Computed values

AlPd2Mg6 (space group P-3m1)
functional: DFT (PBEsol)
compression modulus: 64 GPa

KZn2AlS4 (space group I-42m)
functional: r2SCAN meta-GGA
remark: doubtful
mh* (harmonic average over directions): 1.873 mₑ

Pb2SrO2I2 (space group C2/m)
functional: optB88-vdW
remark: without LO-TO splitting
ω_max(Γ): 387 cm^-1

InLi2BS4 (space group I-4)
functional: r2SCAN meta-GGA
mean atomic volume: 18.8 Å³/atom

HgPb4S3Se2 (space group R3m)
functional: r2SCAN meta-GGA
remark: without LO-TO splitting
ω_max(Γ): 231 cm^-1

ZnBaAsF (space group P4/nmm)
functional: HSE06@PBE
theoretical lowest direct bandgap: 0.965 eV

TaTi3N (space group Pm-3m)
functional: N12
remark: without LO-TO splitting
ω_max(Γ): 597 cm^-1

Ga5PAs2Sb2 (space group Imm2)
functional: PET-OMat-S (machine-learned potential)
ΔHf: -0.24 eV per atom

Ga3B2As5 (space group R3m)
functional: SevenNet-l3i5 (machine-learned potential)
remark: without LO-TO splitting
ω_max(Γ): 653 cm^-1

PdRb2Te2 (space group Immm)
functional: r2SCAN meta-GGA
remark: doubtful
one-third of the trace of the high-frequency dielectric tensor: 6.592
long-wavelength refractive index n∞ averaged over polarisation directions: 2.567

GaB2P3 (space group P3m1)
functional: r2SCAN meta-GGA
mh* (harmonic average over directions): 0.278 mₑ

TlNa2PO4 (space group I-42m)
functional: r2SCAN meta-GGA
ΔHf: -2.11 eV per atom

ZrP2 (space group P6/mmm)
functional: HSE06 hybrid DFT
remark: without LO-TO splitting
ω_max(Γ): 279 cm^-1

Ga5ScN6 (space group P-4m2)
functional: DFT (PBEsol)
static relative permittivity: 11.2

WTiC (space group I4_1md)
functional: DFT (PBEsol)
compression modulus: 241 GPa

Zn2ScSbS3O3 (space group P1)
functional: DFT (PBEsol)
remark: doubtful: the cell and its end members may not have kept one structure
mixing energy relative to ScZn2SbO6 and ScZn2SbS6 in the R3 structure: 53.65 meV atom⁻¹

MgAgAsS4 (space group I-4)
functional: mBJ
electron band mass: 0.91 mₑ

Al3BN3P (space group P3m1)
functional: HISS
theoretical bandgap: 2.79 eV

Zn3PdRh2 (space group P4/mmm), (100) plane strained biaxially by +1%
functional: DFT-LDA
density of states within about 0.2 eV of the Fermi energy: 0.441 states/eV per atom

HfTiC2 (space group R-3m), lattice parameters set to TiVC2 values
functional: DFT (PBEsol)
remark: without LO-TO splitting
ω_max(Γ): 847 cm^-1

SrLaCu2P2 (space group P-3m1), on the lattice of SrLaPt2P2
functional: DFT-LDA
density of states within about 0.2 eV of the Fermi energy: 0.362 states/eV per atom

BiNa2Cs (space group Fm-3m)
functional: HSE06 hybrid DFT
theoretical lowest direct bandgap: 0.508 eV

Zn2Cd3Te5 (space group I-4m2)
functional: DFT (PBEsol)
ΔHf: -0.38 eV per atom

BaSrAgBi (space group F-43m), at 2 GPa
functional: PBEsol+D3
lowest optical-branch frequency at the BZ center (negative for an imaginary mode): 67.96 cm^-1

BiGaSr2O6 (space group C2/m), lattice parameters set to Sr2AuBiO6 values
functional: r2SCAN+D3(BJ)
remark: doubtful
one-third of the trace of the high-frequency dielectric tensor: 4.493
long-wavelength refractive index n∞ averaged over polarisation directions: 2.120

AlCu2Hf (space group P6_3/mmc)
functional: SevenNet-0 (machine-learned potential)
remark: without LO-TO splitting
ω_max(Γ): 317 cm^-1

PtFrH (space group Cmcm)
functional: BEEF-vdW
electron band mass: 0.44 mₑ

CdNaPTe4 (space group I-4)
functional: vdW-DF3-opt2
theoretical bandgap: 0.67 eV

HgMgTe2 (space group P-4m2)
functional: PET-OMAD-S (machine-learned potential)
average lattice thermal conductivity at 300 K: 0.770 W/mK
κph(300 K) perpendicular to the c axis: 0.863 W/mK
c-axis lattice thermal conductivity at 300 K: 0.584 W/mK
average κL at 300 K (isotopically pure): 0.775 W/mK

GaTi2Sb3 (space group P-4m2)
functional: DFT (PBEsol)
C33: 206.5 GPa
C44: 72.67 GPa
orientationally averaged unscreened plasma frequency: 3.492 eV
ab-plane unscreened plasma frequency: 4.101 eV
Drude plasma frequency for light polarized along c: 1.714 eV
orientation-averaged ρλ product: 20.27 10⁻¹⁶ Ω m²

YLa4Si2O12 (space group Cm)
functional: r2SCAN meta-GGA
ΔHf: -3.34 eV per atom

Ba3BrCl5 (space group Amm2)
functional: DFT (PBEsol)
lowest optical-branch frequency at the BZ center (negative for an imaginary mode): 29.74 cm^-1
one-third of the trace of the high-frequency dielectric tensor: 3.463
long-wavelength refractive index n∞ averaged over polarisation directions: 1.861